The reaction Mo(CO)6 → Mo(CO)5* + CO on fluorine-functionalized amorphous HfO2 at a coverage of 6.7 F/nm² (1.19 nm² supercell) was studied in HSE06-D3(BJ)//r2SCAN+rVV10 (remark: not checked against measurements; one patch of a glass that a learned potential made; the slab has a lower form), where its reaction energy (from the separated reactants to the adsorbed products) equals 0.07 eV, its reaction energy (from the separated reactants to the separated products) equals 0.44 eV, its reaction energy (from the separated reactants to the separated products, with the surface annealed) equals 0.23 eV and its desorption energy of the gaseous product equals 0.37 eV. Within transition-state theory on optB88-vdW//r2SCAN+rVV10, the reaction [C2H5S]* + Ru(tmm)(CO)3 → [C2H5S]Ru(tmm)(CO)2* + CO (Ru(tmm)(CO)3 = tricarbonyl(trimethylenemethane)ruthenium) at a full inhibitor layer of diethyl sulfide (bound by Et2S → C2H5S* + C2H5*; 2.2 per nm²) on bare TiN(100) slab (supercell area 1.78 nm², p_gas = 10 Pa) (remark: not checked against measurements; other bonds change too; the separated products may be too high; with estimated vibrations) is found to have a Arrhenius activation energy of desorption of the gaseous product (250 °C) of 0.40 eV and a log10 of the rate constant of desorption of the gaseous product in s⁻¹ (250 °C) of 12.0. (cyclopentadienyl)tris(dimethylamido)hafnium adsorbed on a full inhibitor layer of isopropanol (bound by iPrOH → C3H7O* + ½ H2; 3.4 per nm²), less one molecule per cell, on bare Cu(111) (1.48 nm² cell) was studied in optB88-vdW//r2SCAN+rVV10 (remark: not checked against measurements), where its molecular adsorption energy (negative if bound) equals -1.28 eV. Tetrakis(dimethylamido)hafnium adsorbed on a full inhibitor layer of (tert-butyl)(dimethylamino)dimethylsilane (bound by SiMe2(tBu)(NMe2) → SiC8H20N* + ½ H2; 2.0 per nm²) on bare W(110) (1.48 nm² cell, gas at 10 Pa) was studied in transition-state theory on rev-vdW-DF2//r2SCAN+rVV10 (remark: not checked against measurements; with estimated vibrations), where its log10 of the equilibrium fractional coverage by the intact molecule, ignoring reactions (250 °C) equals -10.1. Within transition-state theory on HSE06-D3(BJ)//r2SCAN+rVV10, the reaction Si-H* + HfCp(NMe2)3 → Si-NMe2* + HfH(C5H5)(NMe2)2 (HfCp(NMe2)3 = (cyclopentadienyl)tris(dimethylamido)hafnium) on α-cristobalite SiO2(101) with 4.9 Si-H per nm² (1.63 nm² cell, gas at 10 Pa) (remark: r2SCAN+rVV10 missed its lab check on sticking probabilities) is found to have a Arrhenius activation energy of the reaction from the adsorbed state (250 °C) of 0.70 eV, a log10 of the rate constant of the reaction from the adsorbed state in s⁻¹ (250 °C) of 3.8, a log10 of the reverse rate constant in s⁻¹ (250 °C) of 11.1 and a log10 of the reaction probability per collision (250 °C) of -8.9. The reaction Mo(NtBu)2(NMe2)2 → MoC12H30N4(H)* (in which the surface's Si-H bond parts, with what it took from the surface in brackets; Mo(NtBu)2(NMe2)2 = bis(tert-butylimido)bis(dimethylamido)molybdenum) on Si(100)-(2×1):H with one H per dimer atom (2.36 nm² supercell) was studied in optB88-vdW//r2SCAN+rVV10 (remark: r2SCAN+rVV10 missed its lab check on barriers; from a constrained structure, not a true saddle), where its activation barrier (from the adsorbed state) equals 0.44 eV and its transition-state energy (relative to the separated reactants) equals -0.44 eV. Bis(ethylcyclopentadienyl)ruthenium adsorbed on a full inhibitor layer of (dimethylamino)dimethyl(octyl)silane (bound by SiMe2(nOct)(NMe2) → SiC12H28N* + ½ H2; 1.9 per nm²) on Ru(0001) (clean surface) (supercell area 1.57 nm², p_gas = 10 Pa) was studied in transition-state theory on optB88-vdW//r2SCAN+rVV10 (remark: not checked against measurements; the inhibitors move aside, over an unknown barrier; with estimated vibrations), where its log10 of the equilibrium fractional coverage by the intact molecule, ignoring reactions (250 °C) equals -1.1. Within transition-state theory on ωB97M-V//r2SCAN+rVV10, the reaction O-H* + Ru(EtCp)(dmpd) → O-Ru(dmpd)* + EtCpH (Ru(EtCp)(dmpd) = (2,4-dimethylpentadienyl)(ethylcyclopentadienyl)ruthenium) on beta-Si3N4 (0001) with 6.0 OH and 6.0 NH groups per nm² (supercell area 1.50 nm², p_gas = 10 Pa) (remark: r2SCAN+rVV10 missed its lab check on sticking probabilities; the slab has a lower form) is found to have a log10 of the rate constant of the reaction from the adsorbed state in s⁻¹ (250 °C) of -6.3.